Crystal; Method; Remark; Result
the reaction SiClOH* → SiOH* + Cl* on Si-terminated tetragonal WSi2(112); harmonic transition-state theory on rev-vdW-DF2; this method missed its lab check on barriers; "decadic logarithm of the forward rate coefficient in s⁻¹ at 200 °C 9.3; decadic logarithm of the forward rate coefficient in s⁻¹ at 300 °C 9.9; decadic logarithm of the forward rate coefficient in s⁻¹ at 400 °C 10.3"
the reaction Ta(NH3)Cl* → Ta(NH3)* + Cl* on N-terminated ε-TaN(10-11); harmonic transition-state theory on rev-vdW-DF2; this method missed its lab check on barriers; "decadic logarithm of the forward rate coefficient in s⁻¹ at 200 °C 6.4; decadic logarithm of the forward rate coefficient in s⁻¹ at 300 °C 7.5; decadic logarithm of the forward rate coefficient in s⁻¹ at 400 °C 8.2; log10 of the backward rate constant in site⁻¹ s⁻¹ at 300 °C and unit coverages 8.1"
the reaction Ru(CH3)Cl3* → RuCl3* + CH3* on Al-terminated RuAl(100); harmonic transition-state theory on optB88-vdW//rev-vdW-DF2; "the same calculation in rev-vdW-DF2 missed its lab check on barriers; further bonds break past the saddle"; "decadic logarithm of the forward rate coefficient in s⁻¹ at 200 °C 2.0; decadic logarithm of the forward rate coefficient in s⁻¹ at 300 °C 3.8; decadic logarithm of the forward rate coefficient in s⁻¹ at 400 °C 5.2"
cyclo[CH(CH2CH3)CH2CH2CH2CH2CH2]* + * → cyclo[C(CH2CH3)CH2CH2CH2CH2CH2]* + H* over Mo(110); harmonic transition-state theory on optB88-vdW//rev-vdW-DF2; the same calculation in rev-vdW-DF2 missed its lab check on barriers; "decadic logarithm of the forward rate coefficient in s⁻¹ at 200 °C 2.1; decadic logarithm of the forward rate coefficient in s⁻¹ at 300 °C 3.9; decadic logarithm of the forward rate coefficient in s⁻¹ at 400 °C 5.1; log10 of the backward rate constant in site⁻¹ s⁻¹ at 300 °C and unit coverages 4.4; log10 of the reactive sticking coefficient at 300 °C -4.3"
cyclo[C(CH2CH3)(SiI)CHCHCHCH](ads) → cyclo[C(CH2CH3)(Si)CHCHCHCH](ads) + I(ads) over Si-terminated NiSi2 (111); harmonic transition-state theory on optB88-vdW//rev-vdW-DF2; the same calculation in rev-vdW-DF2 missed its lab check on barriers; "decadic logarithm of the forward rate coefficient in s⁻¹ at 200 °C 10.8; decadic logarithm of the forward rate coefficient in s⁻¹ at 300 °C 11.1; decadic logarithm of the forward rate coefficient in s⁻¹ at 400 °C 11.3; log10 of the backward rate constant in site⁻¹ s⁻¹ at 300 °C and unit coverages 11.0"
formation of adsorbed Cp and H from adsorbed cyclopentadiene on the TaSi2(10-12) slab terminated by silicon; harmonic transition-state theory on rev-vdW-DF2; "this method missed its lab check on barriers; a much lower path may exist"; "decadic logarithm of the forward rate coefficient in s⁻¹ at 200 °C 3.5; decadic logarithm of the forward rate coefficient in s⁻¹ at 300 °C 5.3; decadic logarithm of the forward rate coefficient in s⁻¹ at 400 °C 6.6; log10 of the backward rate constant in site⁻¹ s⁻¹ at 300 °C and unit coverages 4.4; log10 of the reactive sticking coefficient at 300 °C -2.2"
dissociation of adsorbed TaI2 into TaI* and I* on Al-terminated Al3Ta(110); harmonic transition-state theory on RPBE//rev-vdW-DF2; -; "decadic logarithm of the forward rate coefficient in s⁻¹ at 200 °C 5.7; decadic logarithm of the forward rate coefficient in s⁻¹ at 300 °C 6.8; decadic logarithm of the forward rate coefficient in s⁻¹ at 400 °C 7.6; log10 of the backward rate constant in site⁻¹ s⁻¹ at 300 °C and unit coverages 10.5"
decomposition of adsorbed MoO(HCl)NCl2 to adsorbed MoONCl2 and HCl over the Mo/N-terminated (001) surface of β-Mo2N; harmonic transition-state theory on RPBE//rev-vdW-DF2; "the surface itself rearranges; only an estimate, as no saddle converged"; "decadic logarithm of the forward rate coefficient in s⁻¹ at 200 °C -16.6; decadic logarithm of the forward rate coefficient in s⁻¹ at 300 °C -11.3; decadic logarithm of the forward rate coefficient in s⁻¹ at 400 °C -7.6; log10 of the backward rate constant in site⁻¹ s⁻¹ at 300 °C and unit coverages -12.6"
the reaction Ti(NH)Cl* + H* → Ti(NH)* + HCl* on N/Ti-terminated TiN(100); harmonic transition-state theory on RPBE//rev-vdW-DF2; "the saddle is only one stage's, and another may be higher; freeing the products takes more than this barrier; a lower minimum lies just before the saddle; DFT didn't follow the whole path; a reactant or product has no intact minimum"; "lg(k_f/s⁻¹) at 200 °C, site-normalised, unit coverages -9.6; lg(k_f/s⁻¹) at 300 °C, site-normalised, unit coverages -5.4; lg(k_f/s⁻¹) at 400 °C, site-normalised, unit coverages -2.5"
the reaction Ir(CH2CHCHCH2)(Cp)* → Ir(cyclo[CCHCHCHCH])(CH2CHCHCH2)* + H* on Ir(211); harmonic transition-state theory on RPBE//rev-vdW-DF2; "the barrier may be far too high, as the path may not begin at the reactant's lowest pose; DFT didn't follow the whole path"; "decadic logarithm of the forward rate coefficient in s⁻¹ at 200 °C 6.5; decadic logarithm of the forward rate coefficient in s⁻¹ at 300 °C 7.7; decadic logarithm of the forward rate coefficient in s⁻¹ at 400 °C 8.5; log10 of the backward rate constant in site⁻¹ s⁻¹ at 300 °C and unit coverages -11.1; log10 of the reactive sticking coefficient at 300 °C 0.0"
reaction Zr(cyclo[CCHCHCHCH])(N(CH3)2)3* → Zr(N(CH3)2)3* + cyclo[CCHCHCHCH]* on Si-terminated ZrSi2(021) (axes c < a < b); harmonic transition-state theory on RPBE//rev-vdW-DF2; -; "decadic logarithm of the forward rate coefficient in s⁻¹ at 200 °C 0.7; decadic logarithm of the forward rate coefficient in s⁻¹ at 300 °C 3.1; decadic logarithm of the forward rate coefficient in s⁻¹ at 400 °C 4.8; log10 of the backward rate constant in site⁻¹ s⁻¹ at 300 °C and unit coverages 1.2"
surface dissociation step CH3OH* + * → CH3O* + H* on Al/Rh-terminated RhAl(110); harmonic transition-state theory on RPBE//rev-vdW-DF2; -; "decadic logarithm of the forward rate coefficient in s⁻¹ at 200 °C 8.1; decadic logarithm of the forward rate coefficient in s⁻¹ at 300 °C 8.9; decadic logarithm of the forward rate coefficient in s⁻¹ at 400 °C 9.5; log10 of the backward rate constant in site⁻¹ s⁻¹ at 300 °C and unit coverages 4.7; log10 of the reactive sticking coefficient at 300 °C -6.0"
C2H4(ads) → 2 CH2(ads) on CoSi2(111) with Si termination; harmonic transition-state theory on r²SCAN+rVV10//rev-vdW-DF2; "the same calculation in rev-vdW-DF2 missed its lab check on barriers; the barrier may be too low, as DFT didn't follow the whole path"; "decadic logarithm of the forward rate coefficient in s⁻¹ at 200 °C 5.8; decadic logarithm of the forward rate coefficient in s⁻¹ at 300 °C 7.1; decadic logarithm of the forward rate coefficient in s⁻¹ at 400 °C 8.0; log10 of the backward rate constant in site⁻¹ s⁻¹ at 300 °C and unit coverages 6.1; log10 of the reactive sticking coefficient at 300 °C -0.8"
the reaction AlH(CH3)* → Al(CH3)* + H* on Al-terminated θ-CuAl2(001); harmonic transition-state theory on optB88-vdW//rev-vdW-DF2; "the same calculation in rev-vdW-DF2 missed its lab check on barriers; the surface itself rearranges"; "decadic logarithm of the forward rate coefficient in s⁻¹ at 200 °C 8.7; decadic logarithm of the forward rate coefficient in s⁻¹ at 300 °C 9.6; decadic logarithm of the forward rate coefficient in s⁻¹ at 400 °C 10.2; log10 of the backward rate constant in site⁻¹ s⁻¹ at 300 °C and unit coverages 12.3"
step in which adsorbed RhCl(CO)2 and adsorbed H react to give adsorbed Rh(CO)2 and adsorbed HCl on Rh(111); harmonic transition-state theory on optB88-vdW//rev-vdW-DF2; "the same calculation in rev-vdW-DF2 missed its lab check on barriers; no saddle, and the path may rise further"; "lg(k_f/s⁻¹) at 200 °C, site-normalised, unit coverages -1.6; lg(k_f/s⁻¹) at 300 °C, site-normalised, unit coverages 1.5; lg(k_f/s⁻¹) at 400 °C, site-normalised, unit coverages 3.6; log10 of the backward rate constant in site⁻¹ s⁻¹ at 300 °C and unit coverages 11.4"
cyclo[CH2CH2CH2CHCH]* → cyclo[CH2CH2CHCHCH]* + H* on Al/Ir-terminated IrAl(110); harmonic transition-state theory on r²SCAN+rVV10//rev-vdW-DF2; the same calculation in rev-vdW-DF2 missed its lab check on barriers; "decadic logarithm of the forward rate coefficient in s⁻¹ at 200 °C 5.8; decadic logarithm of the forward rate coefficient in s⁻¹ at 300 °C 7.2; decadic logarithm of the forward rate coefficient in s⁻¹ at 400 °C 8.1; log10 of the backward rate constant in site⁻¹ s⁻¹ at 300 °C and unit coverages 4.6; log10 of the reactive sticking coefficient at 300 °C 0.0"